Computed values

Formula & Symmetry & Case & Functional & Remark & Result & experiment \\
\hline
rhombohedral CoNi3Si4 & No. 146 & Ga-on-Si substitution (next to 1 Co, 6 Ni and 6 Si), substituted fraction x = 1/16 & DFT (r2SCAN) & - & substitution energy -0.23 eV & - \\
hexagonal N3Ta2W & No. 189 & (10-10) surface, 13.4 Å thick film & PET-MAD-S 1.6 (machine-learned potential) & - & specific surface energy 2.97 J m-2 & - \\
2H delafossite AlAuO2 & - & (10-10) surface, 12.7 Å thick film & HSE06@PBE & - & theoretical lowest direct bandgap 2.120 eV & - \\
CdZn5STe5 & P3m1 & Cu substituting for Cd, 1 in 4 & SevenNet-0+D3(BJ) (machine-learned potential) & - & substitution energy 0.61 eV & - \\
Ge2AsP & Cm & sheet, 1 layer & PBE+D3(BJ) & - & E_vac − E_VBM 5.40 eV & - \\
KCoMnAs2 & I-4m2 & (100) surface, 5.7 Å film & PW91 & doubtful & near-E_F spin polarization 4.65 % & - \\
r-BN & - & two-dimensional structure, 2 layers thick & HSE06@PBE & doubtful & E_vac − E_VBM 6.68 eV & - \\
trigonal HfS6Zr2 & No. 164 & neutral Zr antisite on the Hf site, 36-atom simulation cell & r2SCAN+D3(BJ) & - & mean radial shift ⟨Δr⟩ of the defect's first neighbours (negative if inward) 0.022 Å; maximum atomic displacement in the host lattice 0.022 Å & - \\
TiAu2 & I4/mmm & (001) surface, 8.5 Å film & AM05 & - & work function φ 4.98 eV & - \\
orthorhombic CoCuGe2 & No. 31 & (100) surface, 8.7 Å thick film & DFT (r2SCAN) & - & work function φ 4.65 eV & - \\
monoclinic GeSb7Zr4 & No. 6 & neutral Sb interstitial, 24-atom simulation cell & DFT-PBEsol & - & DOS within ~0.4 eV of E_F 0.405 states/eV per atom & - \\
sperrylite (As2Pt) & - & Ir-on-Pt substitution, substituted fraction x = 1/8 & DFT (r2SCAN) & - & unit-cell parameter a 6.002 Å; average nearest-neighbor distance at the 6-coordinate dopant site 2.471 Å; ΔV/V (per-atom volumes) -0.298 % & - \\
trigonal CoNi2 & No. 164 & - & DFT (LDA) & - & formation energy per atom 0.00 eV/atom & - \\
rhombohedral GaIn3P4 & No. 160 & neutral interstitial Li, 32-atom cell, chemical potentials of the pure elements & DFT-PBE & doubtful: it includes the strain energy of another functional's geometry & formation enthalpy 0.23 eV & - \\
hexagonal N2TaV & No. 174 & Sb-on-Ta substitution (site 2 of 3), 16.7% Sb doping & rev-vdW-DF2 & - & DOS within ~0.4 eV of E_F 0.262 states/eV per atom & - \\
hexagonal BiClTe & No. 186 & two-dimensional structure, 3 layers thick & r2SCAN+rVV10 & doubtful & CBM depth below vacuum 6.65 eV & - \\
rhombohedral CrLiSSe & No. 160 & (11-20) surface, 7.2 Å thick film & DFT (r2SCAN) & - & largest atomic spin magnetic moment 3.151 μB & - \\
Ti2SnN3Br & P4/mmm & (110) surface, 8.6 Å film & DFT-PBE & - & work function φ 4.16 eV & - \\
rhombohedral GaInSb2 & No. 160 & Te-on-Sb substitution (next to 4 In), 6.25% Te doping & DFT (r2SCAN) & - & unit-cell parameter a 4.500 Å; c 44.36 Å; average nearest-neighbor distance at the 4-coordinate dopant site 2.923 Å; ΔV/V (per-atom volumes) 1.192 % & - \\
Mo3S4SeTe & Cm & sheet, 3 layers & optB86b-vdW & doubtful & CBM depth below vacuum 3.97 eV & - \\
rock-salt IK & - & (001) surface, 7.0 Å thick film & DFT-PBEsol & - & CBM depth below vacuum 1.72 eV & IK (Fm-3m): electron affinity 1.1 eV \\
Ti6AgAu & Fm-3m & neutral Ag-on-Ti antisite, 32-atom cell & DFT-PBE & - & DOS within ~0.4 eV of E_F 1.558 states/eV per atom; near-E_F spin polarization 0.08 %; largest atomic spin magnetic moment 0.221 μB & - \\
tetragonal AsLiN4NaP & No. 82 & - & DFT-PBE & doubtful: it includes the strain energy of another functional's geometry & formation energy per atom -0.33 eV/atom & - \\
trigonal Cd2HgS2Se & No. 156 & (11-20) surface, 8.5 Å thick film & DFT-PBE & - & theoretical VBM–CBM gap 1.19 eV & - \\
trigonal CHf3N2 & No. 164 & - & DFT-PBEsol & - & DOS within ~0.4 eV of E_F 0.248 states/eV per atom & - \\
rhombohedral Al2Ga3P5 & No. 160 & (11-20) surface, 5.8 Å thick film & HSE06+D3(BJ) & - & theoretical VBM–CBM gap 1.17 eV & - \\
rhombohedral Al4AsP2Sb & No. 160 & (11-20) surface, 6.1 Å thick film & PBEsol+D3(BJ) & - & E_vac − E_VBM 5.08 eV & - \\
tetragonal CdMg2Se4Sn & No. 123 & Al-on-Cd substitution, substituted fraction x = 1/4 & DFT (LDA) & - & DOS within ~0.4 eV of E_F 0.102 states/eV per atom & - \\
trigonal AlBNP & No. 156 & Ge-on-Al substitution, substituted fraction x = 1/9 & PBE+D3(BJ) & - & unit-cell parameter a 3.159 Å; c 6.399 Å; average nearest-neighbor distance at the 3-coordinate dopant site 1.829 Å; ΔV/V (per-atom volumes) -1.202 % & - \\
AlB2-type B2Ti & No. 191 & W-on-Ti substitution, substituted fraction x = 1/8 & PET-OMat-S (machine-learned potential) & - & substitution energy 2.05 eV & - \\
monoclinic AlGa2In3S4Te4 & No. 6 & neutral Ga antisite on the S site (site 2 of 4), 28-atom cell, chemical potentials of the pure elements & DFT-PBE & - & formation enthalpy 1.37 eV & - \\
2H-WSe2 & P63/mmc & S substituting for Se, 1 in 16 & PBE+D3(BJ) & - & unit-cell parameter a 3.272 Å; c 12.76 Å; average nearest-neighbor distance at the 3-coordinate dopant site 2.411 Å; ΔV/V (per-atom volumes) -0.697 % & - \\